Sn₃ZrTe₈ (R3̄m) by PBE (remark: doubtful: it includes the strain energy of another functional's geometry) => energy of formation -0.2 eV/atom